| formula | symmetry | case | functional | remark | result | observed |
|---|---|---|---|---|---|---|
| D0a MoNi3 | - | +1.5% shear strain between [010] and [001] | DFT-PBE | - | electronic density of states near the Fermi level (within about 0.2 eV) 0.786 states/eV per atom | - |
| CoHgPb4 | I422 | - | DFT-PBE | - | magnetic moment 0.21 Bohr magnetons per atom | - |
| ZnSiSe3 | - | ultrathin sheet | revPBE | doubtful | E_vac − E_F 4.88 eV | - |
| Sn4S7Se | Pm | - | SevenNet-l3i5+D3(BJ) (machine-learned potential) | - | shear modulus (VRH average) 17.81 GPa; aggregate Young's modulus Y (VRH) 45.35 GPa; isotropic Poisson ratio (VRH) 0.273 | - |
| In3Ga2N4As | R3m | - | MACE-MPA-0 (machine-learned potential) | - | incompressibility 97 GPa | - |
| LaCrPb | P63/mmc | - | DFT-PBE | - | V/N 27.4 Å³/atom | - |
| CdHgTe2 | P3m1 | -0.5% uniaxial strain along [11-20] | PET-OMAD-S (machine-learned potential) | - | V/N 34.4 Å³/atom | - |
| Ag3In4Sb | Pm | - | PBE+D3(BJ) | doubtful: it includes the strain energy of another functional's geometry | E_form 0.04 eV atom⁻¹ | - |
| wurtzite GaN | P63mc | +2.4% biaxial strain in the (11-20) plane, other dimensions held | DFT-PBE | - | E(ε) − E(0) 16.39 meV per atom; ⟨σ_∥⟩ (tension positive) 9.009 GPa | - |
| NaFeO2 | C2/m | -1% biaxial strain in the (100) plane | DFT-PBE | - | largest atomic spin magnetic moment 3.776 Bohr magnetons; E(ε) − E(0) 1.602 meV per atom; ⟨σ_∥⟩ (tension positive) -2.135 GPa | unstrained NaFeO2 (β, Pna21): ordered moment 4.2 μB (for Fe, 290 K) |
| wurtzite CdS | - | - | HSE06@PBE | - | computed band gap 1.97 eV | band gap 2.4 eV (bulk) |
| HfTa2Nb3C6 | Cm | -1.5% biaxial strain in the (100) plane | PET-MAD-S 1.6 (machine-learned potential) | - | V/N 11.2 Å³/atom | - |
| PbHgS2 | P3m1 | - | rVV10 | - | E_form -0.29 eV atom⁻¹ | - |
| CuPt-ordered Ga2AsSb | R3m | -1% uniaxial strain along [1-100] | MACE-MPA-0 (machine-learned potential) | - | E(ε) − E(0) 0.575 meV per atom; tension-positive uniaxial stress -0.687 GPa | - |
| Pb3SSe2 | P-3m1 | - | DFT-PBEsol | - | incompressibility 56 GPa | - |
| Ge5Si6C5 | Cm | at 8 GPa | DFT (LDA) | - | lattice parameter a 14.72 Å; lattice constant b 3.271 Å; cell parameter along the c axis 11.17 Å; crystallographic density D_x 4.612 g/cm^3; average nearest-neighbour interatomic distance 1.930 Å; smallest first-neighbour distance of carbon 1.830 Å | - |